Calculated properties

Compound  Symmetry  System  Functional  Remark  Result
Ni2Sn3  -  (0001) film, about 11 Å thick, with Au for the outermost Ni  PBEsol  -  work function φ 4.34 eV
(110)-oriented CrGeO4 surface  I4_1md  4.4 Å thick film  LDA  doubtful  work function φ 6.60 eV
In3Al3P2As4  P3m1  Ge substituting for P (next to 4 Al), 1 in 6  HSE06  doubtful: it includes the strain energy of another functional's geometry  substitution energy 2.21 eV
CaLa5S8  I-4  -  HSE06  -  mean density of states in a window of roughly ±0.4 eV centred on EF 0.407 states/eV per atom